Calculations on gaseous IrO(Me-amd)(CO) (Me-amd: N,N'-dimethylacetamidinate) with r2SCAN-D4//ωB97X-D3(BJ) (remark: the singlet is spin-contaminated, so the true gap may be twice this; strong spin-orbit coupling is left out) yield a ΔE(triplet → singlet) of 24.4 kJ mol⁻¹.
Calculations on gaseous RuO(CH3)Cp(CO) with ωB97M-V//ωB97X-D3(BJ) (remark: the singlet is spin-contaminated, so the true gap may be twice this) yield a ΔE(triplet → singlet) of 11.0 kJ mol⁻¹.
With PW6B95-D3(BJ)//ωB97X-D3(BJ), we obtain for gaseous Mo(CH3S)Cl3 (remark: the singlet is spin-contaminated, so the true gap may be twice this) a ΔE(triplet → singlet) of 22.4 kJ mol⁻¹.
Calculations on gaseous Ni(CH3CH(CH3)O)(acac) (acac: acetylacetonate) with PBE0-D3(BJ)//ωB97X-D3(BJ) (remark: the singlet is spin-contaminated, so the true gap may be twice this) yield a ΔE(triplet → singlet) of 32.5 kJ mol⁻¹.
Calculations on gaseous Pt(CH3CH2O)F5 with PW6B95-D3(BJ)//ωB97X-D3(BJ) (remark: the singlet is spin-contaminated, so the true gap may be twice this; strong spin-orbit coupling is left out) yield a ΔE(triplet → singlet) of 3.7 kJ mol⁻¹.